According to PBE, Pb2HfSnO6 [P4/mmm] has a computed E_g (direct) of 2.416 eV.